PbPdYb [P-62m, hexagonal], (10-10) surface plane, 6.8-Å-thick slab by BEEF-vdW -> workfunction 3.50 eV
HfB2, (10-11) film, about 15 Å thick by HSE -> workfunction 4.31 eV